amorphous SiO2 with 4.1 OH per nm², C atom (in a molecule with no bond to the surface; bonded to H, 2 C and Hf; one of 10 alike) of intact adsorbed HfCp2Cl2, coverage 0.69 per nm² | r2SCAN on r2SCAN+rVV10 geometries (remark: one small patch, and a learned potential made the glass; the surface is metastable, as it has a lower form) | ground-state q<sub>Bader</sub>(C) -0.08 e | Bader atomic charge q(C) in the core-hole final state, hole charge counted -1.32 e | Bader electrons gained by the adsorbate upon core-hole creation (overestimates the charge transfer) 0.05 | difference between the highest and lowest initial-state C 1s shifts of like atoms 0.15 eV